DFT results

- α-cristobalite SiO₂(101) slab with 4.9 single Si–OH groups per square nanometer of surface, reaction O-H* + Pd(acac)2 → O-Pd(acac)* + Hacac (first ligand exchange), in-plane supercell area of 1.63 nm²: HSE06-D3(BJ)//r²SCAN+rVV10 with a ωB97M-V cluster correction (remark: not checked against measurements) pre-reaction adsorption energy (negative = energetically favorable) -1.62 eV, reaction energy after byproduct desorption, relative to the separated reactants 0.96 eV, reaction energy ΔE from non-interacting reactants to adsorbed products, desorption not included -0.90 eV, desorption energy of the gas-phase product 1.86 eV
- H-terminated Si(110) (one H per surface Si atom), etch step (*Si)(*SiH)Si(OH)2 + HF(g) → (*SiH)SiF(OH)2 + *SiH (HF breaking the Si-Si back bond; once the site has reacted with 1 H2O), simulation cell of 1.25 nm²: rev-vdW-DF2//r²SCAN+rVV10 (remark: not checked against measurements) energy of adsorption before reaction (negative = favourable) -0.54 eV, E_rxn (product minus isolated reactants) -1.89 eV